First-principles data

## CaMg2Cu [P4/nmm]
r²SCAN results
average net Bader charge per Ca atom: 1.31 e
average net Bader charge per Mg atom: 0.67 e
average net Bader charge per Cu atom: -2.64 e

## CsMo6Se7 [R-3]
HSE06 results
theoretical band gap Eg: 0.00 eV
experimental value: band gap = 0 eV (a metal, no gap)

## La₂Mg₁₂Ag₅ [R-3m]
r²SCAN results
interband imaginary permittivity ε″ at 0.5 eV: 120
interband imaginary permittivity ε″ at 0.75 eV: 69
interband imaginary permittivity ε″ at 1 eV: 37
interband imaginary permittivity ε″ at 1.25 eV: 23
interband imaginary permittivity ε″ at 1.5 eV: 23
interband imaginary permittivity ε″ at 2 eV: 15

## Y₃Zn₄Al₇ [C2/m]
r²SCAN results
mean Bader basin volume V_Bader of Y: 16.2 Å³
mean Bader basin volume V_Bader of Zn: 23.6 Å³
mean Bader basin volume V_Bader of Al: 16.2 Å³

## C14H38N4NiO10 [P-1]
HSE06 results
theoretical band gap Eg: 2.81 eV

## LiIn(IO3)4 [P-1]
r²SCAN+rVV10 results
2p orbital population per O atom (occupied states): 4.9
occupied O 2p band centre relative to the VBM: -2.31 eV

## CsLaSnSe₃ [P2₁/m], tin-119 Mössbauer spectra
r²SCAN+rVV10 results
Sn isomer shift relative to CaSnO₃ or SnO₂: 2.87 mm/s
quadrupole splitting ΔEQ of Sn: 0.98 mm/s
zz component of the Sn electric-field-gradient tensor in its principal axis system: -11.8 ×10²¹ V/m²
Sn quadrupolar asymmetry parameter ηQ: 0.12

## CrCoPt₂ [I4/mmm]
r²SCAN results
magnitude of ms(Cr) with SOC: 2.95 Bohr magnetons
magnitude of ms(Co) with SOC: 2.06 Bohr magnetons

## FeIn(AsO4)2 [I-4m2]
HSE06 results
theoretical direct band gap: 3.90 eV

## ZrPdAuZn [F-43m]
r²SCAN results
CIELAB lightness: 70
CIELAB a* (+ red, − green): -1
CIE b*: 7
C*: 7

## GaSn [Pmmn]
r²SCAN results
interband imaginary permittivity ε″ at 3 eV: 11
interband imaginary permittivity ε″ at 5 eV: 2.2

## BiPdSbO6 [P-31c]
r²SCAN results
ratio of bulk modulus to shear modulus: 2.29
speed of longitudinal sound waves: 5.66 km s⁻¹
shear wave velocity: 2.97 km s⁻¹
mean acoustic wave velocity: 3.33 km s⁻¹
θD: 419 K
κ_min: 1.2 W/m·K